- CoGeRuSi (space group P2₁): PBE mean atomic volume 13.0 Å³ per atom